Simulation summary

| crystal | system | functional | remark | result |
|---|---|---|---|---|
| freestanding (100)-oriented HfO₂ thin film 6 cation layers thick, cut from the ferroelectric orthorhombic Pca2_1 phase | c as the polar axis, uptake of 1 H₂O per surface in a 25 Å² cell | r²SCAN on r²SCAN+rVV10 geometries | the same calculation in r2SCAN+rVV10 missed its lab check; the bare film is only metastable | energy of adsorption on the initially bare film, per H₂O (negative when energetically favoured) -1.990 eV |
| amorphous SiO2 with 4.1 OH per nm² | gain peak (mostly the antisymmetric C-H stretch of CH3 bonded to O) in the infrared difference spectrum (after less before, reacting groups only, field normal to the surface, 20 cm-1 line width) of the step O-H* + O-Hf(OMe)3* → (O)2Hf(OMe)2* + MeOH (earlier: Hf(OMe)4 monomer binds at O-H and loses OMe as MeOH), 1.5 nm² cell | r²SCAN+rVV10 | not checked against measurements; one small patch, and a learned potential made the glass; the product may have lower forms | IR intensity gain per cell, expressed as a single line of equal peak height 9.6 km/mol |